Calculated properties

At the rev-vdW-DF2 level, the band of the antisymmetric Hf-O stretch of O bonded to three Hf (mixed with the skeletal bend at Hf bonded to seven O; one mode per cell) at the reacting site before the step HfCl3* → HfCl2* + Cl* (earlier: HfCl4 dissociates at its bond to Cl) on bare monoclinic HfO2(-111) (1.3 nm² cell) (remark: not checked against measurements) shows an infrared intensity per cell for polarization perpendicular to the surface of 55 km/mol.
At the r2SCAN+rVV10 level, one Pb atom on free-standing pristine monolayer 1T-PtS2 (where it lands) (remark: the spin state depends on the k-mesh) shows a Hirshfeld magnetic moment of Pb of 0.00 Bohr magnetons and a total magnetisation of 0.0 Bohr magnetons.
According to HSE06, a near-interface interstitial H atom in the pseudomorphic Al0.5Ga0.5N-on-GaN(0001) stack (in the GaN layer, 2.7 Å from its Ga-polar (0001) boundary with Al0.5Ga0.5N (interface 1), +1 state bonded to 1 N, -1 state to 3 Ga) (remark: one site in one model) has a total spin magnetization in charge state 0 of 1 Bohr magnetons, an IAO charge on the hydrogen atom (q = 0) of 0.05 e and a largest local magnetic moment by Hirshfeld analysis, on H, charge state 0 of 0.36 Bohr magnetons.
At the rev-vdW-DF2 level, the step CH3OH* → CH3O* + H* on DMPD-precovered Ru(0001) (1.3 DMPD/nm²) (1.59 nm² cell, dmpd: 2,4-dimethylpentadienyl) shows an O–H distance in the transition state, breaking bond of 1.41 Å, an imaginary frequency of the transition state (magnitude, rigid slab) of 1020 cm⁻¹, a net Bader charge of the adsorbate at the transition state of -0.39 e and a ZPE correction to Ea,fwd of -0.22 eV.